Within DFT (r2SCAN), an O atom (bonded to 3 In and 1 Ga at 1.88 to 2.45 Å) in amorphous multicomponent oxide with In, Ga and Zn cations in a mole ratio of 2:1:1 (quenched sample no. 3, free of defects) (remark: such values missed their lab check; a learned potential made the glass) is found to have a quadrupole coupling C_Q of ¹⁷O of 2.68 MHz and a field-gradient asymmetry η of 0.84.